DFT results

Compound & Symmetry & Theory & Result \\
\hline
Nb2InC & R3m & r2SCAN meta-GGA & mean imaginary part of the interband dielectric function from 800 to 2500 nm 21 \\
La2Au3Sb & Pmm2 & r2SCAN meta-GGA & nearest-neighbour Au–Au distance 2.71 angstrom; nearest-neighbour bond length d(Au–Sb) 2.73 angstrom; nearest-neighbour bond length d(La–Au) 3.31 angstrom \\